crystal & system & method & remark & surface reaction energy ΔE, each adsorbate in its own cell [eV] \\
\hline
CH$_3$CH$_2$OH* dissociation to CH$_3$CH$_2$O* + H* on CO/Ir(111) with 7.8 CO species/nm² & lateral cell area: 1.03 nm² & rev-vdW-DF2 & not checked against measurements; the layer rearranges into a higher form than its reference, and a lower one may exist & 0.19 \\
reaction Ni(CH3NC(CH3)NCH2)* → Ni* + CH3NC(CH3)NCH2* on Ni/Si-terminated NiSi(010) (axes b < a < c) & - & RPBE//rev-vdW-DF2 & this method puts whole depositions too far uphill & 0.06 \\